{"compound": "Al2BaSr", "space_group": "No. 38", "method": "HSE06", "density of states within about 0.2 eV of the Fermi level [states/eV per atom]": 0.817, "mean Fermi velocity [10⁵ m/s]": 2.856, "shear modulus (Hill average) [GPa]": 12.23, "Young's modulus (Hill average) [GPa]": 31.51, "Poisson's ratio (Hill average)": 0.288, "longitudinal speed of sound in a polycrystal [km/s]": 3.604}
{"compound": "VMnIrNi", "space_group": "Pmmm", "system": "-2% uniaxial strain along [100]", "method": "r2SCAN", "remark": "doubtful", "density of states within about 0.2 eV of the Fermi level [states/eV per atom]": 0.783, "mean Fermi velocity [10⁵ m/s]": 3.253, "spin polarisation near the Fermi level [%]": -38.85, "largest spin moment on one atom [μB]": 3.394, "energy relative to the unstrained cell [meV/atom]": 2.457, "uniaxial stress, positive in tension [GPa]": -3.018}